Computed values

excess Al atom in non-crystalline Al<sub>2</sub>SiO<sub>5</sub>, net charge +1, Fermi energy at midgap, cell average over ground-state sites
functional: r²SCAN
remark: not checked against measurements; a learned potential made the glass
solution energy (against bulk Al): -0.31 eV
solution energy (against a free Al atom): -3.90 eV

adsorbate-free Mo(110) surface, ordered monolayer of the thiol C11H24S (R-SH → RS* + ½ H2, R = undecyl)
functional: optB88-vdW on rev-vdW-DF2 geometries
remark: not checked against measurements; a small difference, which magnifies errors
reaction energy per added molecule (on going from 3.58 to 4.09 per nm², negative if favourable): -3.3 eV
reaction energy per added molecule (on going from 4.09 to 4.77 per nm², negative if favourable): -3.3 eV

amorphous indium-gallium oxide (3:1 In:Ga), In atom (bonded to 6 O; 3.68 Å from the defect) at an O vacancy holding one H (charge +1; as H on metal; the missing O was bonded to 3 In; nearest metals In at 2.0 Å, In at 2.1 Å, In at 2.2 Å, In at 3.7 Å and In at 3.7 Å)
functional: r²SCAN
remark: not checked against measurements; a learned potential made the glass; without the cell's charged background, about 0.2 eV higher per unit of positive charge; with the core hole its sign may differ
initial-state In 1s binding-energy shift (relative to its element's mean in the defect-free film): 0.02 eV
initial-state In 1s binding-energy shift (relative to the same atom without the defect): 0.15 eV

V_O near the a-SiO<sub>2</sub>/a-InGaZnO<sub>4</sub> interface, model 2, 1.8 Å into the amorphous SiO2 from interface 2, total charge +1, reaction: H in the O vacancy → the vacancy + H on a nearby anion
functional: HSE06 + transition-state theory with a kT/h prefactor
remark: one path at one site in one model; not checked against measurements
log10 of the zero-point-corrected forward rate per second (at 125 °C): -13.8
log10 of the zero-point-corrected forward rate per second (at 400 °C): -2.6
log10 of the zero-point-corrected reverse rate per second (at 125 °C): 10.4
log10 of the zero-point-corrected reverse rate per second (at 400 °C): 11.6

an O vacancy with added F near the interface of Al2O3 on Si(001), 0.2 Å into the amorphous Al2O3 from interface 1, the upper (001) face of Si against Al2O3
functional: HISS
remark: one site in one model; shallow levels aren't counted
stable charge with the Fermi level at the VBM of Si: 1 e
stable charge with the Fermi level at the CBM of Si: -1 e

distorted cubic TaN(100) without adsorbates, C atom (bonded to 3 H and Si; one of 4 alike) of intact adsorbed SiMe3(NHSiMe3), coverage = 0.65/nm2
functional: RPBE ΔSCF on r2SCAN+rVV10 geometries
remark: not checked against measurements; the thin slab distorts; the surface is metastable, as it has a lower form; the slab is probably too thin, so it may be 0.4 eV off; at best metastable, as a reacted form is lower; the hole is probably overscreened in this small cell
core-level C 1s binding-energy shift (relative to C bonded to 3 H and Si in gaseous SiMe3(NHSiMe3), after adding the adsorbate-free surface's work function): -0.59 eV

periclase (MgO), point defect Fe<sub>Mg</sub>, lowest formation energy configuration for each q
functional: r²SCAN
remark: not checked against measurements
relaxation volume (charge 0): 1.8 Å³

fcc YH<sub>2</sub>, DFT-r2SCAN optimised crystal structure
functional: r²SCAN
product ρλ of resistivity and mean free path (constant mean free path): 15.1 ×10⁻¹⁶ Ω m²

single absorbed water molecule in amorphous Ga<sub>2</sub>O<sub>3</sub> (as H2O or 2 OH), at a site beside a void where it rests at charge 0 as two hydroxyls, with O bonded to Ga at 1.90 Å, Ga at 1.92 Å, and O bonded to Ga at 1.87 Å, Ga at 2.25 Å, Fermi level at the conduction band minimum, against water vapour
functional: DD-PBE0
remark: a learned potential made the glass; not checked against measurements, and a related check on crystals missed; without dispersion; one site in one model
formation energy (charge 0): -1.11 eV

4H-SiC (P6<sub>3</sub>mc, #186), nearest-neighbor V<sub>Si</sub>–F<sub>C</sub> pair, 4H polytype, charge +1, spin 1, on the hexagonal site of Si and the quasi-cubic site of C, about Cs symmetry, nucleus: Si with 4 C at 1.82 to 1.90 Å, 1.82 Å from the atom with the most spin
functional: DD-PBE0 on HSE06 geometries
remark: the isotropic part lacks core polarization
isotropic ²⁹Si hyperfine coupling a: 10.7 MHz
axial ²⁹Si hyperfine coupling b (A∥ = a + 2b): -0.63 MHz

the aqueous conversion of [Al(HO2)3(H2O)3] (octahedral, singlet, ligand bound by 3 O, protonated at O ×3) to [Al(HO2)3(H2O)2] (trigonal bipyramidal, singlet, ligand bound by 3 O, protonated at O ×3), balanced by liquid water; ligand, in any protonation state: peroxide
functional: r2SCAN-D4/SMD//B3LYP-D4 with no outer waters
remark: not checked against measurements
standard Gibbs energy change at 25 °C: -1.8 kJ/mol

cubic diamond (C), point defect Os<sub>C</sub>, lowest formation energy configuration for each q
functional: HSE
remark: a charge isn't stable at this strain
change in formation energy at +2% biaxial strain in the (001) plane in the most favourable orientation (charge -1, Fermi level at the valence band top): -1729 meV